Q: What does transition-state theory with Eckart tunneling on PBE0-D3(BJ)//ωB97X-D3(BJ) give for the reaction of AlH(CH3)2 with PH3 to form AlH(CH3)(PH2) and CH4 in the gas phase (remark: the same calculation in ωB97M-V missed its lab check on rates)?
A: The log10 of the rate constant in cm³ molecule⁻¹ s⁻¹ (100 °C, high-pressure limit) is -22.4, the log10 of the rate constant in cm³ molecule⁻¹ s⁻¹ (200 °C, high-pressure limit) is -20.6, the log10 of the rate constant in cm³ molecule⁻¹ s⁻¹ (300 °C, high-pressure limit) is -19.3 and the log10 of the rate constant in cm³ molecule⁻¹ s⁻¹ (400 °C, high-pressure limit) is -18.3.

Q: What does transition-state theory with Eckart tunneling on CCSD(T)//ωB97X-D3(BJ) give for the gas-phase oxidative addition RhH(CO)3 + Cl2 → RhHCl2(CO)3 (remark: the same calculation in ωB97M-V missed its lab check on rates; spin-contaminated; may be far slower at low pressure; its basis overbinds saddles with such heavy atoms, so the barrier is probably too low)?
A: The log10 of the rate constant in cm³ molecule⁻¹ s⁻¹ (100 °C, high-pressure limit) is -23.5, the log10 of the rate constant in cm³ molecule⁻¹ s⁻¹ (200 °C, high-pressure limit) is -21.7, the log10 of the rate constant in cm³ molecule⁻¹ s⁻¹ (300 °C, high-pressure limit) is -20.4 and the log10 of the rate constant in cm³ molecule⁻¹ s⁻¹ (400 °C, high-pressure limit) is -19.4.

Q: What does transition-state theory with Eckart tunneling on ωB97M-V//ωB97X-D3(BJ) give for the gas-phase silylation YCp3 + SiH4 → Y(SiH3)Cp2 + CpH (remark: not checked against measurements)?
A: The log10 of the rate constant in cm³ molecule⁻¹ s⁻¹ (100 °C, high-pressure limit) is -32.2, the log10 of the rate constant in cm³ molecule⁻¹ s⁻¹ (200 °C, high-pressure limit) is -28.1, the log10 of the rate constant in cm³ molecule⁻¹ s⁻¹ (300 °C, high-pressure limit) is -25.4 and the log10 of the rate constant in cm³ molecule⁻¹ s⁻¹ (400 °C, high-pressure limit) is -23.4.

Q: What does transition-state theory with Eckart tunneling on CCSD(T)//ωB97X-D3(BJ) give for the reaction of BBr3 with CH3CH2OH to form BBr2OCH2CH3 and HBr in the gas phase (remark: the same calculation in ωB97M-V missed its lab check on rates; its basis overbinds saddles with such heavy atoms, so the barrier is probably too low)?
A: The log10 of the rate constant in cm³ molecule⁻¹ s⁻¹ (100 °C, high-pressure limit) is -15.7, the log10 of the rate constant in cm³ molecule⁻¹ s⁻¹ (200 °C, high-pressure limit) is -15.5, the log10 of the rate constant in cm³ molecule⁻¹ s⁻¹ (300 °C, high-pressure limit) is -15.3 and the log10 of the rate constant in cm³ molecule⁻¹ s⁻¹ (400 °C, high-pressure limit) is -15.2.

Task: estimate the transition-state theory with Eckart tunneling on PW6B95-D3(BJ)//ωB97X-D3(BJ) result for the gas-phase abstraction Ru(cod)(CO)3 + H → Ru(cyclo[CH2CH2CHCHCH2CHCHCH])(CO)3 + H2 (cod: 1,5-cyclooctadiene) (remark: not checked against measurements).
Answer: log10 of the rate constant in cm³ molecule⁻¹ s⁻¹ (100 °C, high-pressure limit) -11.4, log10 of the rate constant in cm³ molecule⁻¹ s⁻¹ (200 °C, high-pressure limit) -11.2, log10 of the rate constant in cm³ molecule⁻¹ s⁻¹ (300 °C, high-pressure limit) -11.1 and log10 of the rate constant in cm³ molecule⁻¹ s⁻¹ (400 °C, high-pressure limit) -11.0

Q: What does transition-state theory with Eckart tunneling on ωB97M-V//ωB97X-D3(BJ) give for the reaction of Rh(CH2CHCH2)3 with CH3SH to form Rh(CH2CHCH2)2(CH3S) and CH3CHCH2 in the gas phase (remark: this method missed its lab check on rates)?
A: The log10 of the rate constant in cm³ molecule⁻¹ s⁻¹ (100 °C, high-pressure limit) is -19.6, the log10 of the rate constant in cm³ molecule⁻¹ s⁻¹ (200 °C, high-pressure limit) is -18.7, the log10 of the rate constant in cm³ molecule⁻¹ s⁻¹ (300 °C, high-pressure limit) is -18.1 and the log10 of the rate constant in cm³ molecule⁻¹ s⁻¹ (400 °C, high-pressure limit) is -17.7.

Task: estimate the transition-state theory with Eckart tunneling on PBE0-D3(BJ)//ωB97X-D3(BJ) result for the gas-phase protolysis ZrCl3I + HI → ZrCl2I2 + HCl (remark: the same calculation in ωB97M-V missed its lab check on rates).
Answer: log10 of the rate constant in cm³ molecule⁻¹ s⁻¹ (100 °C, high-pressure limit) -16.5, log10 of the rate constant in cm³ molecule⁻¹ s⁻¹ (200 °C, high-pressure limit) -15.7, log10 of the rate constant in cm³ molecule⁻¹ s⁻¹ (300 °C, high-pressure limit) -15.2 and log10 of the rate constant in cm³ molecule⁻¹ s⁻¹ (400 °C, high-pressure limit) -14.8

Q: What does transition-state theory with Eckart tunneling on r2SCAN-D4//ωB97X-D3(BJ) give for the reaction of SiH2FN(CH3)2 with HF to form SiHF2N(CH3)2 and H2 in the gas phase (remark: the same calculation in ωB97M-V missed its lab check on rates)?
A: The log10 of the rate constant in cm³ molecule⁻¹ s⁻¹ (100 °C, high-pressure limit) is -24.5, the log10 of the rate constant in cm³ molecule⁻¹ s⁻¹ (200 °C, high-pressure limit) is -22.2, the log10 of the rate constant in cm³ molecule⁻¹ s⁻¹ (300 °C, high-pressure limit) is -20.6 and the log10 of the rate constant in cm³ molecule⁻¹ s⁻¹ (400 °C, high-pressure limit) is -19.4.

Task: estimate the transition-state theory with Eckart tunneling on r2SCAN-D4//ωB97X-D3(BJ) result for the reaction of Ti(NH2)Cl3 with NH3 to form Ti(NH2)2Cl2 and HCl in the gas phase (remark: the same calculation in ωB97M-V missed its lab check on rates).
Answer: log10 of the rate constant in cm³ molecule⁻¹ s⁻¹ (100 °C, high-pressure limit) -21.5, log10 of the rate constant in cm³ molecule⁻¹ s⁻¹ (200 °C, high-pressure limit) -19.9, log10 of the rate constant in cm³ molecule⁻¹ s⁻¹ (300 °C, high-pressure limit) -18.9 and log10 of the rate constant in cm³ molecule⁻¹ s⁻¹ (400 °C, high-pressure limit) -18.1

Task: estimate the transition-state theory with Eckart tunneling on CCSD(T)//ωB97X-D3(BJ) result for the reaction of SiH2IOH with H2O to form SiH2(OH)2 and HI in the gas phase (remark: the same calculation in ωB97M-V missed its lab check on rates; its basis overbinds saddles with such heavy atoms, so the barrier is probably too low).
Answer: log10 of the rate constant in cm³ molecule⁻¹ s⁻¹ (100 °C, high-pressure limit) -21.5, log10 of the rate constant in cm³ molecule⁻¹ s⁻¹ (200 °C, high-pressure limit) -19.9, log10 of the rate constant in cm³ molecule⁻¹ s⁻¹ (300 °C, high-pressure limit) -18.8 and log10 of the rate constant in cm³ molecule⁻¹ s⁻¹ (400 °C, high-pressure limit) -18.0

Task: estimate the transition-state theory with Eckart tunneling on ωB97M-V//ωB97X-D3(BJ) result for the reaction of Ti(OH)2Cl2 with H2O to form Ti(OH)3Cl and HCl in the gas phase (remark: this method missed its lab check on rates).
Answer: log10 of the rate constant in cm³ molecule⁻¹ s⁻¹ (100 °C, high-pressure limit) -17.5, log10 of the rate constant in cm³ molecule⁻¹ s⁻¹ (200 °C, high-pressure limit) -16.7, log10 of the rate constant in cm³ molecule⁻¹ s⁻¹ (300 °C, high-pressure limit) -16.1 and log10 of the rate constant in cm³ molecule⁻¹ s⁻¹ (400 °C, high-pressure limit) -15.6

Task: estimate the transition-state theory with Eckart tunneling on ωB97M-V//ωB97X-D3(BJ) result for the metathesis reaction Ti(CH3)Cl3 + Zn(C2H5)2 → Ti(C2H5)(CH3)Cl2 + Zn(C2H5)Cl in the gas phase (remark: not checked against measurements; part of the path wasn't followed, so the barrier may be higher; overstated, as the saddle lies below the reactants).
Answer: log10 of the rate constant in cm³ molecule⁻¹ s⁻¹ (100 °C, high-pressure limit) -16.9, log10 of the rate constant in cm³ molecule⁻¹ s⁻¹ (200 °C, high-pressure limit) -16.8, log10 of the rate constant in cm³ molecule⁻¹ s⁻¹ (300 °C, high-pressure limit) -16.6 and log10 of the rate constant in cm³ molecule⁻¹ s⁻¹ (400 °C, high-pressure limit) -16.5